Calculated properties

Compound, System, Method, Remark, Result
bare AlN(10-10), "ordered monolayer of the sulfonic acid C4H10O3S (R-SO3H → RSO3* + H*, R = butyl, H* on a surface anion), 4.32 molecules per nm², 2 per cell", BEEF-vdW on rev-vdW-DF2 geometries, not checked against measurements, monolayer formation energy per molecule from the uncoated substrate and the vapor (negative values favorable) -4.31 eV
bare Rh(111), "ordered monolayer of the phosphonic acid C8H19O3P (R-PO(OH)2 → RPO3H* + ½ H2, R = octyl), 4.02 molecules per nm², 1 per cell", rev-vdW-DF2, not checked against measurements, monolayer formation energy per molecule from the uncoated substrate and the vapor (negative values favorable) -2.08 eV; energy change per unit area on reaction of the gas with the uncoated surface (negative if energy is released) -8.4 eV/nm²; bare-surface work function Φ_0 5.46 eV